Computed values

When wurtzite ZnO containing 8.33 at.% cobalt relative to total cations (stress-free, one quasi-random Zn44Co4O48 cell) is calculated with r²SCAN+rVV10 (remark: not checked against measurements), the lattice parameter a is 3.226 Å and the c-axis lattice parameter is 5.197 Å.
We ran G0W0@ωB97X-D3(BJ)//ωB97X-D3(BJ) on gaseous TiCl(OH) (name: chloro(hydroxo)titanium) (remark: not checked against measurements) and found that its electron binding energy of occupied level 7, numbered downward from the highest with degenerate levels taken together is 23.7 eV and its electron binding energy of occupied level 8, numbered downward from the highest with degenerate levels taken together is 30.3 eV.
When an O atom (bonded to 1 Ga and 2 Zn; 2.70 Å from the defect) at an O vacancy (charge 0; the missing O was bonded to 2 Ga and 1 Zn; nearest metals Ga at 1.5 Å, Ga at 1.7 Å, Zn at 2.0 Å, Zn at 3.5 Å and Ga at 3.6 Å) in amorphous InGaZnO_x (In/Ga/Zn molar ratio 1/1/2) is calculated with r²SCAN (remark: not checked against measurements; a learned potential made the glass; with the core hole its sign may differ), the initial-state O 1s binding energy relative to the average for oxygen in the defect-free film is -0.58 eV and the initial-state oxygen 1s core-electron binding energy minus that of the same atom without the defect is 0.15 eV.
We ran HISS on Ti-site Rh in tetragonal O₃SrTi (net spin 3 μB at charge +2 and 2 μB at charge +1) (remark: depends on the cell's size; may include a distortion of the host itself; such barriers missed their lab check, and real ones can be far lower) and found that its Marcus electron-capture barrier, q = +2 is 2.01 eV, its classical activation energy for hole capture at charge +1, from the CC diagram is 0.02 eV and its Marcus barrier height for hole trapping at the defect with charge +1 is 0.03 eV.
We ran BEEF-vdW on rev-vdW-DF2 geometries on an ordered monolayer of the phosphonic acid C2H7O3P (R-PO(OH)2 → RPO3H* + ½ H2, R = ethyl) on clean copper (111) surface (5.21 molecules per nm², 2 per cell) (remark: this kind of calculation missed its lab check; such changes were mostly too negative) and found that its work function difference (coated minus uncoated) is -0.95 eV.
When an O atom (bonded to 3 In and 1 Zn; 2.80 Å from the defect) at interstitial H (charge -1; as H on metal; nearest metals Ga at 1.6 Å, In at 2.9 Å, In at 3.1 Å, Zn at 3.2 Å and In at 3.3 Å) in amorphous InGaZnO_x (In/Ga/Zn molar ratio 10/1/1) is calculated with r²SCAN (remark: such values missed their lab check; a learned potential made the glass; the structure isn't a minimum in HSE06; usually not the lowest form at this charge), the nuclear quadrupole coupling constant C_Q of ¹⁷O is 2.78 MHz and the η_Q is 0.48.
When Ta on Ga's site in zinc-blende GaAs (space group F-43m) (charge +2, no free-carrier scattering, 1e20 defects/cm³) is calculated with PBEsol (partly with r²SCAN force constants) + T-matrix and Boltzmann transport (remark: the same calculation in r2SCAN missed its lab check on dopants that give free carriers; the defect's scattering is probably a little low; from a small supercell, whose images affect the defect strongly), the lattice thermal conductivity κ_L at 300 K including only the force-constant perturbation of the defect is 20.3 W/m·K.
When Cl migration by the interstitial mechanism in NbB2 (space group P6/mmm) (in the slowest direction, within the (001) plane) is calculated with r²SCAN + harmonic transition-state theory (remark: not checked against measurements; the real crystal is probably full of vacancies, unlike this ideal one; the small cell strains the interstitial, raising its energy; the small cell strains the saddle, raising its energy; most of the impurity would be trapped at vacancies, so a measured diffusivity would be lower), the log₁₀ D (D in m²/s) at 100 °C is -17.1, the log₁₀ D (D in m²/s) at 400 °C is -12.6, the log₁₀ D (D in m²/s) at 800 °C is -10.5, the diffusion E_a (local Arrhenius slope, 400 °C) is 0.75 eV and the log₁₀ of the diffusivity prefactor in m²/s at 400 °C is -6.9.
When Ga-site Hf in zinc-blende GaP (space group F4̄3m) (net spin 0 μB at charge +1 and 1 μB at charge 0) is calculated with HSE06 (remark: such values missed their lab check), the emission FWHM at 0 K for electron capture in charge state +1 is 0.12 eV and the full width at half maximum of the emission band at 0 K for hole capture at charge 0 is 0.12 eV.
When the reaction Ag* + Cl* + CH3OH(g) → Ag vacancy + Ag(OCH3)(g) + HCl(g) at a top Ag atom (originally bonded to 4 Cl) on (100) facet of AgCl (1.81 nm² cell) is calculated with r²SCAN+rVV10 (remark: this method missed its lab check on which materials etch; the whole slab distorted, so it may not be the real surface), the overall reaction energy per atom removed is 4.59 eV.
When Ba/W co-doped tetragonal HfO₂ (P42/nmc) with 6.25% Ba and 6.25% W on the cation sites (stress-free, one quasi-random Hf28Ba2W2O64 cell) is calculated with LDA (remark: not checked against measurements; the tetragonal cell is distorted, and is tetragonal only on average), the minimum pseudocubic lattice parameter is 5.070 Å, the intermediate pseudocubic lattice constant is 5.093 Å and the largest pseudocubic lattice parameter is 5.138 Å.
We ran r²SCAN on an O atom (bonded to 3 Ga; 3.90 Å from the defect) at interstitial H (charge -1; as H on metal; nearest metals Ga at 1.6 Å, Ga at 1.8 Å, Ga at 3.3 Å, Ga at 3.3 Å and Ga at 3.4 Å) in glassy Ga₂O₃ (remark: not checked against measurements; a learned potential made the glass; usually not the lowest form at this charge; without the cell's charged background, about 0.2 eV higher per unit of positive charge; with the core hole its sign may differ) and found that its initial-state O 1s binding energy relative to the average for oxygen in the defect-free film is -0.05 eV and its initial-state oxygen 1s core-electron binding energy minus that of the same atom without the defect is 0.12 eV.
We ran RPBE on rescaled r²SCAN geometries on C in an interstitial position in CoTi (space group Pm3̄m) (most stable site, C next to 2 Co and 4 Ti, C taken from diamond) (remark: not checked against measurements; run without spin, though r2SCAN and PBEsol would make the crystal ferromagnetic) and found that its heat of solution without zero-point correction is -0.85 eV.
We ran ωB97M-V//ωB97X-D3(BJ) on the gas-phase protolysis Sc(acac)3 + HCl → Sc(acac)2Cl + Hacac (Hacac: acetylacetone (enol), acac: acetylacetonate) and found that its transmission coefficient κ (Eckart tunneling, highest TS, 100 °C) is 1, its transmission coefficient κ (Eckart tunneling, highest TS, 200 °C) is 1, its transmission coefficient κ (Eckart tunneling, highest TS, 300 °C) is 1 and its transmission coefficient κ (Eckart tunneling, highest TS, 400 °C) is 1.
When a substitutional As dopant complexed with a substitutional Sb dopant in diamond cubic Si (net spin 0 μB at charge +2 and 1 μB at charge +1) is calculated with r²SCAN (remark: the pair isn't bound at some charges; from an extrapolated curve; such barriers missed their lab check, and real ones can be far lower), the classical electron-capture energy barrier from the crossing of the configuration-coordinate curves, initial charge +2 is 1.51 eV.
We ran PBE0-D3(BJ)/SMD//B3LYP-D4 on Si nitride Si-N scission by H₃PO₄ (Si(NH₂)(OH)₂-NH₂ cluster, aqueous phase) (3 further explicit waters, etchant at 1 mol/L, associative path) (remark: this method missed its lab check) and found that its ΔG(IM2) relative to isolated reactants (adduct, T = 25 °C) is -24.0 kJ/mol and its Gibbs energy ΔG at 25 °C of the third intermediate (an adduct) referenced to infinitely separated reactants is -71.4 kJ/mol.
We ran r²SCAN on Cr diffusion by exchange with a vacancy in NV (space group P6̄m2) (on V's site, paired with a vacancy of V) and found that its Bader charge on Cr at the saddle point is 1.48 e, its local magnetic moment on Cr in the transition state is 1.96 μ_B, its saddle-point relaxation volume is 1.0 Å³, its closest Cr-N contact in the saddle-point configuration is 1.84 Å and its closest Cr-V contact in the saddle-point configuration is 2.25 Å.
When a Zn atom (in CH2Zn; bonded to C, and to O of the surface) of the adsorbed product of the step O-ZnMe* + H → O-Zn(CH2)* + H2 (earlier: ZnMe2 binds at O-H and loses Me as CH4) on α-cristobalite SiO₂(101) surface with 4.9 single silanol groups per nm² (coverage 0.61 per nm²) is calculated with PBEsol ΔSCF on r²SCAN+rVV10 geometries (remark: not checked against measurements; the product may have lower forms), the core-level Zn 2p3/2 binding-energy shift (relative to Zn bonded to 2 C in gaseous ZnMe2) is -0.23 eV.
When an O atom (bonded to 4 Zn; to 5 Zn without the defect; 3.37 Å from the defect) at interstitial H (charge +1; as a hydroxyl; nearest metals Ga at 2.4 Å, Zn at 2.4 Å, Zn at 2.5 Å, Ga at 2.6 Å and Zn at 2.7 Å) in a-Ga-Zn-O (cation ratio Ga:Zn = 1:5) is calculated with HSE06 on r²SCAN geometries (remark: such values missed their lab check; a learned potential made the glass), the nuclear quadrupole coupling constant C_Q of ¹⁷O is -2.51 MHz.
When vacancy-compensated Sc-doped HfO₂ in the antipolar Pbca structure, 6.25% Sc on cation sites, 1.56% V_O on O sites (clamped to the polar phase's (111) plane at -1% biaxial strain, in its own lowest orientation, one quasi-random Hf30Sc2O63 cell) is calculated with HSE06 on r²SCAN+rVV10 geometries (remark: not checked against measurements), the computed VBM–CBM gap (counting any defect levels) is 5.16 eV.
We ran rev-vdW-DF2 on the reaction SiHCl3* → SiHCl2* + Cl* on Si-terminated C54-TiSi2(111) precovered with 8.8 Si per nm² (1.36 nm² cell) (remark: not checked against measurements) and found that its ΔE_r (each adsorbed species calculated separately) is -0.48 eV.
We ran r²SCAN+rVV10 on the band of the rock of NH2 bonded to Si (the lower in wavenumber of 2 such; one mode per cell) at the reacting site after the step N-H* + Hf(NMe2)4 → N-Hf(NMe2)3* + HNMe2 on amorphous Si₃N₄ surface terminated with 4.3 NH₂ and 4.3 NH groups per nm² (1.2 nm² cell) (remark: such values missed their lab check in r2SCAN+rVV10; one small patch, and a learned potential made the glass; the product may have lower forms) and found that its harmonic frequency ω is 860 cm^-1 and its harmonic band position after H → D exchange is 688 cm^-1.
When a Cl atom (bonded to W, and to Hf of the surface; one of 3 alike) of intact adsorbed WCl6 on hydroxylated monoclinic HfO₂(1̄11) surface (2.3 terminal OH/nm², 2.3 bridging OH/nm²) (coverage 0.76 per nm²) is calculated with r²SCAN ΔSCF on r²SCAN+rVV10 geometries (remark: its lab check passed, but had no case like this; at best metastable, as a reacted form is lower; a bond of the surface opens), the Cl 2p3/2 core ionization energy (relative to the vacuum level of the surface with no adsorbate, calibrated using one experimental peak) is 203.92 eV.
When Ga-site Ca complexed with Ga-site Li in wurtzite GaN (charge -2, spin 1/2, about Cs symmetry, nucleus: Li with 4 N at 1.99 to 2.07 Å, part of the defect, 2.07 Å from the atom with the most spin) is calculated with HSE06, the smallest-magnitude principal component of the ⁷Li HFC tensor is 2.02 MHz, the intermediate-magnitude principal value of the ⁷Li hyperfine tensor is -5.94 MHz and the largest-magnitude principal value of the ⁷Li hyperfine tensor is -6.10 MHz.